DLPNO-CCSD(T)/CBS//B3LYP-D4 plus ωB97M-V/SMD solvation gives the aqueous reaction H2O + SiH(OH)(AsH2)(SiH3) → Si(OH)2(AsH2)(SiH3) + H2 (undissociated molecules at 1 mol/L in pure water, no explicit solvent) (remark: checked against only a few measurements) a Gibbs free energy change for the reaction at 25 °C of -76.4 kJ mol⁻¹.
ωB97M-V/SMD//B3LYP-D4 predicts that the aqueous reaction H2O2 + H16Si10 (SMILES [SiH2]1[SiH]2[SiH2][SiH]3[SiH2][SiH]1[SiH2][SiH]([SiH2]2)[SiH2]3) → H2O + H16OSi10 (SMILES O1[SiH2][SiH]2[SiH2][SiH]3[SiH2][SiH]1[SiH2][SiH]([SiH2]2)[SiH2]3) (pure water as a continuum only, non-dissociated solutes at 1 mol/L) (remark: checked against only a few measurements) has a Gibbs free energy change for the reaction at 25 °C of -463.4 kJ mol⁻¹ and a reaction electronic energy of -477.6 kJ mol⁻¹.
r²SCAN-D4/SMD//B3LYP-D4 predicts that the aqueous reaction between Sn(OH)₃(OIn(OH)₂(H₂O)) and H₃PO₄ that yields P(O)(OH)₂(OIn(OH)₂(H₂O)) plus Sn(OH)₄ (pure water as a continuum only, non-dissociated solutes at 1 mol/L) (remark: checked against only a few measurements) has a Gibbs free energy change for the reaction at 25 °C of -43.3 kJ mol⁻¹.
LC-ωPBE-D3(BJ)/SMD//B3LYP-D4 gives the reaction of H₂O with GeH₂(OH)(GeH₃) in water to give H₂ and GeH(OH)₂(GeH₃) (pure water as a continuum only, non-dissociated solutes at 1 mol/L) (remark: checked against only a few measurements) a Gibbs free energy change for the reaction at 25 °C of -16.9 kJ mol⁻¹.
LC-ωPBE-D3(BJ)/SMD//B3LYP-D4 predicts that the reaction of Si(NH₂)₄ with H₂O in water to give NH₃ and Si(OH)(NH₂)₃ (pure water as a continuum only, non-dissociated solutes at 1 mol/L) (remark: checked against only a few measurements) has a Gibbs free energy change for the reaction at 25 °C of -48.7 kJ mol⁻¹.
ωB97M-V/SMD//B3LYP-D4 predicts that the reaction of HF with SiH(OH)(GeH₃)₂ in water to give SiHF(OH)(GeH₃) and GeH₄ (pure water as a continuum only, non-dissociated solutes at 1 mol/L) (remark: checked against only a few measurements; the continuum hydrates HF too weakly) has a Gibbs free energy change for the reaction at 25 °C of -129.8 kJ mol⁻¹ and a reaction electronic energy of -122.3 kJ mol⁻¹.
r²SCAN-D4/SMD//B3LYP-D4 predicts that the aqueous reaction H2O + SiH2(OH)(SbH2) → SiH2(OH)2 + SbH3 (undissociated molecules at 1 mol/L in pure water, no explicit solvent) (remark: checked against only a few measurements) has a Gibbs free energy change for the reaction at 25 °C of -81.3 kJ mol⁻¹.
r²SCAN-D4/SMD//B3LYP-D4 predicts that the reaction of H₂O with Si(GeH₃)₄ in water to give Si(OH)(GeH₃)₃ and GeH₄ (pure water as a continuum only, non-dissociated solutes at 1 mol/L) (remark: checked against only a few measurements) has a Gibbs free energy change for the reaction at 25 °C of -36.6 kJ mol⁻¹.
ωB97M-V/C-PCM//B3LYP-D4 gives Si(OH)(NH₂)₂(N(SiH₃)₂) + H₂O → Si(OH)₂(NH₂)₂ + SiH₃(NHSiH₃) (in water) (pure water as a continuum only, non-dissociated solutes at 1 mol/L) (remark: checked against only a few measurements) a Gibbs free energy change for the reaction at 25 °C of -41.5 kJ mol⁻¹.
ωB97M-V/SMD//B3LYP-D4 gives the reaction of H₂O with GeH(OH)₂(GeH₃) in water to give GeH₄ and GeH(OH)₃ (pure water as a continuum only, non-dissociated solutes at 1 mol/L) (remark: checked against only a few measurements) a Gibbs free energy change for the reaction at 25 °C of -21.0 kJ mol⁻¹ and a reaction electronic energy of -4.1 kJ mol⁻¹.
DLPNO-CCSD(T)/CBS//B3LYP-D4 plus ωB97M-V/SMD solvation predicts that the reaction of H₂O with Si(OH)₃(NHSiH₃) in water to give SiH₃(NH₂) and Si(OH)₄ (pure water as a continuum only, non-dissociated solutes at 1 mol/L) (remark: checked against only a few measurements) has a Gibbs free energy change for the reaction at 25 °C of -36.3 kJ mol⁻¹.
PBE0-D3(BJ)/SMD//B3LYP-D4 predicts that the aqueous reaction H2O + GeCl(OH)2(OGeH3) → GeH3(OH) + GeCl(OH)3 (undissociated molecules at 1 mol/L in pure water, no explicit solvent) (remark: checked against only a few measurements) has a Gibbs free energy change for the reaction at 25 °C of -2.5 kJ mol⁻¹.
PBE0-D3(BJ)/SMD//B3LYP-D4 predicts that the aqueous reaction NH3 + Si(OH)3(OAl(OH)2(H2O)) → Si(OH)4 + Al(OH)2(NH2)(H2O) (undissociated molecules at 1 mol/L in pure water, no explicit solvent) (remark: checked against only a few measurements) has a Gibbs free energy change for the reaction at 25 °C of -11.0 kJ mol⁻¹.
PBE0-D3(BJ)/SMD//B3LYP-D4 predicts that the aqueous reaction CH3C(O)OOH + H15FSi10 (SMILES F[SiH]1[SiH]2[SiH2][SiH]3[SiH2][SiH]([SiH2]2)[SiH2][SiH]1[SiH2]3) → CH3COOH + H15FOSi10 (SMILES F[SiH]1O[SiH]2[SiH2][SiH]3[SiH2][SiH]([SiH2]2)[SiH2][SiH]1[SiH2]3) (pure water as a continuum only, non-dissociated solutes at 1 mol/L) (remark: checked against only a few measurements) has a Gibbs free energy change for the reaction at 25 °C of -475.2 kJ mol⁻¹.
DLPNO-CCSD(T)/CBS//B3LYP-D4 plus ωB97M-V/SMD solvation predicts that the reaction of Cl₂ with In(OH)₂(PH₂)(H₂O) in water to give PH₂Cl and InCl(OH)₂(H₂O) (pure water as a continuum only, non-dissociated solutes at 1 mol/L) (remark: checked against only a few measurements) has a Gibbs free energy change for the reaction at 25 °C of -252.8 kJ mol⁻¹.
r²SCAN-D4/SMD//B3LYP-D4 predicts that the aqueous reaction CH3C(O)OOH + H10OSi5 (SMILES O[SiH]1[SiH2][SiH2][SiH2][SiH2]1) → CH3COOH + H10O2Si5 (SMILES O[SiH]1O[SiH2][SiH2][SiH2][SiH2]1) (pure water as a continuum only, non-dissociated solutes at 1 mol/L) (remark: checked against only a few measurements) has a Gibbs free energy change for the reaction at 25 °C of -506.6 kJ mol⁻¹.
ωB97M-V/SMD//B3LYP-D4 gives the reaction of HCl with Si(OH)₃(OSiH₃) in water to give SiH₃(OH) and SiCl(OH)₃ (pure water as a continuum only, non-dissociated solutes at 1 mol/L) (remark: checked against only a few measurements) a Gibbs free energy change for the reaction at 25 °C of 14.4 kJ mol⁻¹ and a reaction electronic energy of 15.2 kJ mol⁻¹.
PBE0-D3(BJ)/SMD//B3LYP-D4 predicts that the reaction of Si(OH)₃(CH₂NH₂) with H₂O in water to give CH₃(NH₂) and Si(OH)₄ (pure water as a continuum only, non-dissociated solutes at 1 mol/L) (remark: checked against only a few measurements) has a Gibbs free energy change for the reaction at 25 °C of -113.3 kJ mol⁻¹.
LC-ωPBE-D3(BJ)/SMD//B3LYP-D4 gives the aqueous reaction Si(CH3)3(NHSi(NH2)3) + H3PO4 → Si(CH3)3(NH2) + Si(NH2)3(OP(O)(OH)2) (undissociated molecules at 1 mol/L in pure water, no explicit solvent) (remark: checked against only a few measurements) a Gibbs free energy change for the reaction at 25 °C of -79.7 kJ mol⁻¹.
LC-ωPBE-D3(BJ)/SMD//B3LYP-D4 gives the reaction of HBr with Ga(OH)₂(AsH₂)(H₂O) in water to give AsH₃ and GaBr(OH)₂(H₂O) (pure water as a continuum only, non-dissociated solutes at 1 mol/L) (remark: checked against only a few measurements) a Gibbs free energy change for the reaction at 25 °C of -75.1 kJ mol⁻¹.
DLPNO-CCSD(T)/CBS//B3LYP-D4 plus ωB97M-V/SMD solvation predicts that the aqueous reaction HF + SiBr(SiH3)3 → HBr + SiF(SiH3)3 (undissociated molecules at 1 mol/L in pure water, no explicit solvent) (remark: checked against only a few measurements; the continuum hydrates HF too weakly) has a Gibbs free energy change for the reaction at 25 °C of -0.7 kJ mol⁻¹.
ωB97M-V/SMD//B3LYP-D4 predicts that the reaction of CH₃C(O)OOH with Si(OH)(AsH₂)(SiH₃)₂ in water to give CH₃COOH and Si(OH)(AsH₂)(SiH₃)(OSiH₃) (pure water as a continuum only, non-dissociated solutes at 1 mol/L) (remark: checked against only a few measurements) has a Gibbs free energy change for the reaction at 25 °C of -526.2 kJ mol⁻¹ and a reaction electronic energy of -534.9 kJ mol⁻¹.
LC-ωPBE-D3(BJ)/SMD//B3LYP-D4 predicts that the transformation of Sn(OH)₂(CH₃)(OSn(OH)₂(CH₃)) into Sn(OH)₂(CH₃)(OC(O)(CH₃)) by aqueous CH₃COOH with release of Sn(OH)₃(CH₃) (pure water as a continuum only, non-dissociated solutes at 1 mol/L) (remark: checked against only a few measurements) has a Gibbs free energy change for the reaction at 25 °C of -18.2 kJ mol⁻¹.
r²SCAN-D4/SMD//B3LYP-D4 predicts that the reaction of HF with Ge(OH)(GeH₃)(SiH₃)₂ in water to give GeF(OH)(GeH₃)(SiH₃) and SiH₄ (pure water as a continuum only, non-dissociated solutes at 1 mol/L) (remark: checked against only a few measurements; the continuum hydrates HF too weakly) has a Gibbs free energy change for the reaction at 25 °C of -57.2 kJ mol⁻¹.